First-principles data

α-Al₂O₃, complex of F on the O site and C on the O site (F_O–C_O), charge 0, spin 1/2, about C1 symmetry, nucleus: Al with 5 O at 1.88 to 2.06 Å and 1 C at 1.90 Å, 1.9 Å from the atom with the most spin by r²SCAN on HSE06 geometries (remark: the isotropic part lacks core polarization) -> isotropic ²⁷Al HFCC 1.68 MHz, axial part b of the aluminum-27 hyperfine interaction (A∥ = A_iso + 2b) 4.48 MHz